First-principles data

With PBEsol, we obtain for AsMg3N (Pm-3m, No. 221) (using the Mg3NSb cell parameters) a calculated lowest direct bandgap of 0.815 eV.

Calculations on LiAgSe (F-43m) with MACE-MPA-0 (machine-learned potential) (remark: without LO-TO splitting) yield a maximum zone-center phonon frequency (no LO-TO splitting) of 191 cm⁻¹.

Calculations on Y4Co4SiGe3 (I4mm) with PBEsol yield a formation enthalpy of -0.74 eV per atom.

With mBEEF, we obtain for BaPdSi3 (I4mm, No. 107) a formation enthalpy of -0.45 eV per atom.

With MACE-MPA-0 (machine-learned potential), we obtain for Au4BiIn2Sb2Sn3 (I-42m, No. 121) a formation enthalpy of -0.12 eV per atom.

Experimentally, HgO (Pnma) has a band gap of 2.2 eV. Calculations on montroydite (HgO) with optB86b-vdW+U yield a calculated electronic band gap of 1.25 eV.

Calculations on T′-phase CuLa2O4 (under biaxial strain of +3% in the (110) plane) with r2SCAN yield a lattice strain perpendicular to the (110) planes of -1.418 %.

With HSE06+D3(BJ), we obtain for CdI2-type Te2Ti ([1-100], [0001] shear strain component = +1.5%) a DOS near EF (about ±0.2 eV) of 0.320 states/eV per atom, an avg. Fermi velocity vF of 5.438 10⁵ m/s, an E(ε) − E(0) of 0.610 meV atom⁻¹ and a shear stress τ of 0.516 GPa.